amorphous In3GaZn2O8 capped with amorphous HfO2, O atom (bonded to 1 H at 0.97 Å, 2 Hf at 2.17 to 2.27 Å and 1 Zn at 2.22 Å; bonded to the added H; 1.2 Å into the amorphous HfO2 from the interface) at an O vacancy with added H (charge +1; 0.4 Å into the amorphous HfO2 from the interface) in a stack by HSE06 ΔSCF (remark: atoms' shifts narrowly missed their lab check; one small model of the interface; atoms move off their sites; the passivant doesn't stay bonded at the defect) => core-level shift (CLS) of O 1s from its mean binding energy inside the pristine (defect-free) amorphous HfO2 1.45 eV
single Ir adatom at a close-packed step of Ni(100) by RPBE (remark: the adatom is metastable, as it's lower once it enters or rearranges the surface) => energy change for attachment to the step from the lower terrace, relative to the terrace site -0.366 eV
ferroelectric Pca2_1 ZrO2(111) film sandwiched between Ru(0001) electrodes under short-circuit conditions, 6 cation planes thick, hcp Ru strained to fit the film, abrupt single-domain model, polarization counted from cubic fluorite, polarized from bottom to top, with one O vacancy just above cation plane 4 from the bottom (by its place in the cubic fluorite), on a site that is threefold in the bulk, one per 46 Å², neutral cell by r2SCAN+rVV10 (remark: not checked against measurements; an energy is sensitive to spin) => uncorrected vacancy formation energy referenced to O2 at 0 K 6.46 eV
the reactant complex of the gas-phase protolysis HfCl4 + CH3C(O)OH → Hf(CH3C(O)O)Cl3 + HCl, singlet by PBE0-D3(BJ)//ωB97X-D3(BJ) (remark: not checked against measurements) => 298 K enthalpy referenced to the isolated reactants -87.1 kJ mol⁻¹
near-interface Ga dangling bond with three N back-bonds at Al2SiO5/GaN(0001), 0.9 Å into the GaN from interface 1, the Ga face, (0001), of GaN against Al2SiO5, total charge 0, reaction: among the atoms of Ga• + H2, a step that breaks H-H and forms Ga-H by RPBE (remark: one path at one site in one model; a more direct path may be much lower; the end was held apart, and is no minimum; not checked against measurements) => energy of the transition state relative to the final state 0.18 eV
bare Si0.5Ge0.5(100), with buckled dimers (p(2×2)), C atom (bonded to 3 H and C; one of 2 alike) of intact adsorbed Ru(EtCp)2, coverage 0.82 per nm² by r2SCAN on r2SCAN+rVV10 geometries (remark: one random arrangement of the alloy; partly dissociated, with a bond stretched by over 18%) => ground-state Bader charge of C -0.04 e, final-state Bader charge of C, including the core-hole charge -1.10 e, core-hole-induced increase in the adsorbate's Bader electron count (overestimates CT) 0.25, max–min spread in initial-state C 1s chemical shifts among like atoms 0.13 eV
gas-phase dissociative electron attachment e⁻ + MgCp(NHtBu) → MgCp + NHtBu⁻ by PBE0-D3(BJ)//ωB97X-D3(BJ) (remark: not checked against measurements) => thermodynamic energy threshold E_thr at 0 K 2.50 eV
a-SiOₓ (x = 1.75, Si40O70 model), one HF molecule, min.-energy site, 1 cell, d(center–nearest atom) = 2.53 Å in pristine glass, min. contact d(H···O) = 1.64 Å by r2SCAN on r2SCAN+rVV10 geometries (remark: not checked against measurements; the glass is a bond-switching model) => dissolution energy (referenced to the free gas, negative if favorable) -0.43 eV